{"compound": "pristine (0001) facet of β-phase Si3N4", "system": "surface N atom (bonded to 2 Si, and to Hf of the adsorbate; 0.4 Å below the adsorbate-free surface's top heavy atom; one of 3 alike) beside the adsorbed product of the step HfCl3* → HfCl2* + Cl* (earlier: HfCl4 dissociates at its bond to Cl), coverage = 0.67/nm2", "method": "r²SCAN ΔSCF on r²SCAN+rVV10 geometries", "remark": "its lab check passed, but had no case like this; the surface is metastable, as it has a lower form; the product may have lower forms", "N 1s core-electron binding energy (CEBE) from the adsorbate-free substrate's vacuum level on a scale anchored to one measured line [eV]": 401.83, "N 1s relative binding energy (substrate line set to zero) [eV]": -0.80, "ΔBE_initial(N 1s) vs. substrate peak [eV]": -0.55, "N 1s final-state shift vs. the substrate line [eV]": -0.25}